| formula | case | method | remark | lg(k_fwd/s⁻¹) at 200 °C | lg(k_fwd/s⁻¹) at 300 °C | lg(k_fwd/s⁻¹) at 400 °C | reactive sticking coefficient at 300 °C (log10) |
|---|---|---|---|---|---|---|---|
| dissociation of SiH2I2* into SiHI2* and H* on the Si-terminated Mo3Si(110) surface precovered with 8.9 Si atoms/nm² | A = 1.35 nm² | harmonic transition-state theory on optB88-vdW//rev-vdW-DF2 | the same calculation in rev-vdW-DF2 missed its lab check on clean surfaces' barriers; DFT didn't follow the whole path | 9.4 | 9.8 | 10.1 | -0.7 |